Calculated properties

Formula	Space group	Theory	Result
Pb4Sn4S2Te5Se	#10	r²SCAN	mass per unit volume 7.021 g cm⁻³; average nearest-neighbor distance ⟨dNN⟩ 3.078 Å; lattice parameter along the a axis 7.681 Å; b-axis lattice constant 4.437 Å; cell length c 14.69 Å; angle between the a and c axes of the conventional cell 99.98 °
Zr2TiPd4Sb4	I-42m	HSE	mass per unit volume 7.832 g cm⁻³; average nearest-neighbor distance ⟨dNN⟩ 2.648 Å; lattice parameter along the a axis 6.260 Å; cell length c 12.37 Å; mean interatomic distance between zirconium and its 4 nearest neighbouring atoms 2.704 Å; mean interatomic distance between titanium and its 4 nearest neighbouring atoms 2.588 Å
La6Ag3Au	#38	r²SCAN	mass per unit volume 7.661 g cm⁻³; average nearest-neighbor distance ⟨dNN⟩ 3.250 Å; lattice parameter along the a axis 5.402 Å; b-axis lattice constant 5.408 Å; cell length c 20.09 Å; mean interatomic distance between gold and its 8 nearest neighbouring atoms 3.267 Å
Ir2SnPb	#38	r²SCAN	mass per unit volume 14.53 g cm⁻³; average nearest-neighbor distance ⟨dNN⟩ 2.728 Å; mean interatomic distance between tin and its 6 nearest neighbouring atoms 2.715 Å; mean interatomic distance between lead and its 6 nearest neighbouring atoms 2.769 Å
TiHfZr7	#187	r²SCAN	mass per unit volume 7.186 g cm⁻³; average nearest-neighbor distance ⟨dNN⟩ 2.914 Å; lattice parameter along the a axis 8.626 Å; cell length c 3.101 Å; mean interatomic distance between zirconium and its 11 nearest neighbouring atoms 3.148 Å; mean interatomic distance between hafnium and its 11 nearest neighbouring atoms 3.244 Å
B4As3P	#215	HSE	mass per unit volume 4.763 g cm⁻³; average nearest-neighbor distance ⟨dNN⟩ 2.012 Å; lattice parameter along the a axis 4.706 Å; mean interatomic distance between phosphorus and its 4 nearest neighbouring atoms 1.985 Å; mean interatomic distance between arsenic and its 4 nearest neighbouring atoms 2.056 Å
Co4BC	#43	r²SCAN	mass per unit volume 7.919 g cm⁻³; average nearest-neighbor distance ⟨dNN⟩ 1.884 Å; lattice parameter along the a axis 8.228 Å; b-axis lattice constant 8.970 Å; cell length c 5.877 Å; mean interatomic distance between carbon and its 6 nearest neighbouring atoms 1.893 Å
Ba3In2Bi3Sb	#8	r²SCAN	mass per unit volume 6.643 g cm⁻³; average nearest-neighbor distance ⟨dNN⟩ 3.196 Å; lattice parameter along the a axis 17.89 Å; b-axis lattice constant 4.888 Å; cell length c 8.383 Å; angle between the a and c axes of the conventional cell 108.5 °
Mg2Zn4In3GaO12	#6	GGA-PBEsol	mass per unit volume 5.587 g cm⁻³; average nearest-neighbor distance ⟨dNN⟩ 1.986 Å; lattice parameter along the a axis 5.831 Å; b-axis lattice constant 3.373 Å; cell length c 13.98 Å; angle between the a and c axes of the conventional cell 97.78 °
Hf3ZrW4Ag4	#107	r²SCAN	mass per unit volume 13.81 g cm⁻³; average nearest-neighbor distance ⟨dNN⟩ 2.821 Å; lattice parameter along the a axis 4.675 Å; cell length c 19.73 Å; mean interatomic distance between hafnium and its 14 nearest neighbouring atoms 3.057 Å; mean interatomic distance between zirconium and its 14 nearest neighbouring atoms 3.065 Å
MoOBr3Cl	#1	r2SCAN+rVV10	mass per unit volume 4.245 g cm⁻³; average nearest-neighbor distance ⟨dNN⟩ 2.183 Å; lattice parameter along the a axis 6.476 Å; b-axis lattice constant 6.543 Å; cell length c 7.882 Å; mean Br NN distance 2.460 Å
CaNi3CuAg	#38	r²SCAN	mass per unit volume 7.181 g cm⁻³; average nearest-neighbor distance ⟨dNN⟩ 2.527 Å; mean interatomic distance between copper and its 6 nearest neighbouring atoms 2.488 Å; mean interatomic distance between silver and its 6 nearest neighbouring atoms 2.550 Å
Ga4Al2In2Te3SeS4	Cm	rev-vdW-DF2	mass per unit volume 4.481 g cm⁻³; average nearest-neighbor distance ⟨dNN⟩ 2.513 Å; lattice parameter along the a axis 33.06 Å; b-axis lattice constant 3.908 Å; cell length c 6.748 Å; angle between the a and c axes of the conventional cell 101.6 °
Ti2TaNbSe8	#8	GGA-PBEsol	mass per unit volume 5.866 g cm⁻³; average nearest-neighbor distance ⟨dNN⟩ 2.484 Å; lattice parameter along the a axis 15.12 Å; b-axis lattice constant 5.074 Å; cell length c 7.818 Å; angle between the a and c axes of the conventional cell 109.1 °
BeCdSnSiP4	#82	r²SCAN	mass per unit volume 3.926 g cm⁻³; average nearest-neighbor distance ⟨dNN⟩ 2.317 Å; lattice parameter along the a axis 5.468 Å; cell length c 11.10 Å; mean interatomic distance between tin and its 4 nearest neighbouring atoms 2.499 Å; mean interatomic distance between silicon and its 4 nearest neighbouring atoms 2.278 Å
CrMoFe	#65	GGA-PBEsol	mass per unit volume 9.042 g cm⁻³; average nearest-neighbor distance ⟨dNN⟩ 2.513 Å; lattice parameter along the a axis 4.047 Å; b-axis lattice constant 12.36 Å; cell length c 2.993 Å; mean interatomic distance between chromium and its 8 nearest neighbouring atoms 2.541 Å
Co8Mn3AlGa4	#221	r²SCAN	mass per unit volume 8.487 g cm⁻³; average nearest-neighbor distance ⟨dNN⟩ 2.460 Å; lattice parameter along the a axis 5.691 Å; mean interatomic distance between manganese and its 8 nearest neighbouring atoms 2.468 Å; mean interatomic distance between aluminum and its 8 nearest neighbouring atoms 2.455 Å
Ge2TeSe4S2	#8	r2SCAN+rVV10	mass per unit volume 5.080 g cm⁻³; average nearest-neighbor distance ⟨dNN⟩ 2.518 Å; lattice parameter along the a axis 15.98 Å; b-axis lattice constant 3.653 Å; cell length c 7.544 Å; angle between the a and c axes of the conventional cell 104.3 °
Pd2Ni2SnGe	#2	r²SCAN	mass per unit volume 9.792 g cm⁻³; average nearest-neighbor distance ⟨dNN⟩ 2.448 Å; lattice parameter along the a axis 5.197 Å; b-axis lattice constant 5.333 Å; cell length c 7.261 Å; mean interatomic distance between tin and its 9 nearest neighbouring atoms 2.617 Å
La3Y2Sc4Ga6	#22	r²SCAN	mass per unit volume 5.214 g cm⁻³; average nearest-neighbor distance ⟨dNN⟩ 2.839 Å; lattice parameter along the a axis 6.369 Å; b-axis lattice constant 12.49 Å; cell length c 19.11 Å; mean interatomic distance between scandium and its 8 nearest neighbouring atoms 3.048 Å
Ga5SbAs2Se3	#25	HSE	mass per unit volume 5.088 g cm⁻³; average nearest-neighbor distance ⟨dNN⟩ 2.435 Å; lattice parameter along the a axis 4.027 Å; b-axis lattice constant 11.97 Å; cell length c 5.800 Å; mean interatomic distance between arsenic and its 4 nearest neighbouring atoms 2.469 Å
V3CrAl5	#44	GGA-PBEsol	mass per unit volume 4.505 g cm⁻³; average nearest-neighbor distance ⟨dNN⟩ 2.622 Å; lattice parameter along the a axis 3.588 Å; b-axis lattice constant 8.320 Å; cell length c 8.390 Å; mean interatomic distance between vanadium and its 12 nearest neighbouring atoms 2.699 Å
NaLiS2	#119	GGA-PBEsol	mass per unit volume 1.559 g cm⁻³; average nearest-neighbor distance ⟨dNN⟩ 2.381 Å; mean interatomic distance between lithium and its 4 nearest neighbouring atoms 2.656 Å; mean interatomic distance between sodium and its 4 nearest neighbouring atoms 2.656 Å
Co3RuAg6Cu6	#6	GGA-PBEsol	mass per unit volume 10.10 g cm⁻³; average nearest-neighbor distance ⟨dNN⟩ 2.600 Å; lattice parameter along the a axis 4.638 Å; b-axis lattice constant 2.657 Å; cell length c 17.50 Å; angle between the a and c axes of the conventional cell 95.05 °
Ba2MnN4	#69	r²SCAN	mass per unit volume 5.870 g cm⁻³; mean interatomic distance between manganese and its 6 nearest neighbouring atoms 1.977 Å
Y5ScAs3Te3	#8	r²SCAN	mass per unit volume 5.760 g cm⁻³; average nearest-neighbor distance ⟨dNN⟩ 2.880 Å; lattice parameter along the a axis 7.217 Å; b-axis lattice constant 12.50 Å; cell length c 7.415 Å; angle between the a and c axes of the conventional cell 109.0 °
TaNbW2	#99	r²SCAN	mass per unit volume 15.79 g cm⁻³; average nearest-neighbor distance ⟨dNN⟩ 2.775 Å; mean interatomic distance between niobium and its 14 nearest neighbouring atoms 2.997 Å; mean interatomic distance between tantalum and its 14 nearest neighbouring atoms 2.998 Å
NbMoAl2	P4mm	r²SCAN	mass per unit volume 6.212 g cm⁻³; average nearest-neighbor distance ⟨dNN⟩ 2.722 Å; mean interatomic distance between molybdenum and its 14 nearest neighbouring atoms 2.937 Å; mean interatomic distance between niobium and its 14 nearest neighbouring atoms 2.958 Å
CoNiIn6	#31	r²SCAN	mass per unit volume 8.043 g cm⁻³; average nearest-neighbor distance ⟨dNN⟩ 2.599 Å; lattice parameter along the a axis 7.187 Å; b-axis lattice constant 6.808 Å; cell length c 6.806 Å; mean interatomic distance between cobalt and its 9 nearest neighbouring atoms 2.684 Å
Au2HgSiSTeSe2	Cm	GGA-PBEsol	mass per unit volume 7.886 g cm⁻³; average nearest-neighbor distance ⟨dNN⟩ 2.372 Å; lattice parameter along the a axis 8.783 Å; cell length c 7.013 Å; angle between the a and c axes of the conventional cell 128.1 °; mean interatomic distance between selenium and its 4 nearest neighbouring atoms 2.628 Å
K4Li3AgSe4	#121	GGA-PBEsol	mass per unit volume 3.434 g cm⁻³; average nearest-neighbor distance ⟨dNN⟩ 2.859 Å; lattice parameter along the a axis 6.290 Å; cell length c 14.69 Å; mean interatomic distance between silver and its 4 nearest neighbouring atoms 2.712 Å; mean interatomic distance between lithium and its 4 nearest neighbouring atoms 2.646 Å
Ga8Te5Se2S	Pm	r2SCAN+D3(BJ)	mass per unit volume 5.142 g cm⁻³; average nearest-neighbor distance ⟨dNN⟩ 2.488 Å; lattice parameter along the a axis 6.787 Å; b-axis lattice constant 3.940 Å; cell length c 16.74 Å; angle between the a and c axes of the conventional cell 90.86 °